First-principles data

## CuCd<sub>2</sub>MgO<sub>4</sub> in Cmmm, orthorhombic
TPSS results
remark: doubtful: it includes the strain energy of another functional's geometry
E<sub>f</sub>: -1.25 eV/atom